DFT results

[DFT (PBEsol)] CaMg₃As₂N₆ (P1): lowest optical phonon frequency at Γ (imaginary shown as negative) = 171.2 cm^-1, average high-frequency dielectric constant = 4.937, long-wavelength refractive index n∞ averaged over polarisation directions = 2.222
[DFT (PBEsol)] CaCu₂SiS₄ (I4̄2m), uniaxial [100] strain of +0.8%: lowest optical phonon frequency at Γ (imaginary shown as negative) = 57.61 cm^-1, average high-frequency dielectric constant = 7.087, long-wavelength refractive index n∞ averaged over polarisation directions = 2.662
[MACE-MPA-0 (machine-learned potential)] V₅Pt (Cmmm), constrained to the Ta₅Pt lattice: lowest optical phonon frequency at Γ (imaginary shown as negative) = -58.00 cm^-1
[r2SCAN meta-GGA] ordered Cd₀.₂₅Zn₀.₇₅S (R3m), pressurized to 3 GPa: lowest optical phonon frequency at Γ (imaginary shown as negative) = 37.43 cm^-1
[HSE06 hybrid DFT] cinnabar-type CdTe (P3121): lowest optical phonon frequency at Γ (imaginary shown as negative) = 22.71 cm^-1
[MACE-MPA-0 (machine-learned potential)] BeHgZnTe₃ (Imm2): lowest optical phonon frequency at Γ (imaginary shown as negative) = 29.02 cm^-1
[r2SCAN meta-GGA] KSnH (Ama2): lowest optical phonon frequency at Γ (imaginary shown as negative) = 40.45 cm^-1
[PET-OMat-S (machine-learned potential)] In₂NP (R3m): lowest optical phonon frequency at Γ (imaginary shown as negative) = 40.14 cm^-1
[HSE06 hybrid DFT] BaAuIn (P6̄m2), constrained to the BaPdIn lattice: lowest optical phonon frequency at Γ (imaginary shown as negative) = 60.62 cm^-1
[DFT (PBEsol)] RbLiGeF6 (P312): lowest optical phonon frequency at Γ (imaginary shown as negative) = 64.48 cm^-1, average high-frequency dielectric constant = 1.938, long-wavelength refractive index n∞ averaged over polarisation directions = 1.392, birefringence Δn (ne − no) = -0.005
[r2SCAN meta-GGA] Ir2Ni (P-3m1): lowest optical phonon frequency at Γ (imaginary shown as negative) = 95.76 cm^-1
[r2SCAN meta-GGA] Sr₂Cr₃As₂O₂ (I4̄m2), pressurized to 12 GPa: lowest optical phonon frequency at Γ (imaginary shown as negative) = 115.6 cm^-1
[PET-OMAD-S (machine-learned potential)] MgHg₂ZnSe₄ (R3m), constrained to the MgHg₂ZnS₄ lattice: lowest optical phonon frequency at Γ (imaginary shown as negative) = -29.62 cm^-1
[MEAM (force field)] Si3C (P-3m1), +1% uniaxial strain along [11-20]: lowest optical phonon frequency at Γ (imaginary shown as negative) = -64.91 cm^-1
[DFT-LDA] HfOHI (R3̄m): lowest optical phonon frequency at Γ (imaginary shown as negative) = 56.93 cm^-1
[DFT-LDA] Sn₂C₃Si₃ (Cmm2): lowest optical phonon frequency at Γ (imaginary shown as negative) = -127.8 cm^-1